VCr2Si in Ama2 by r2SCAN -> states at the Fermi level 0.56 per eV per atom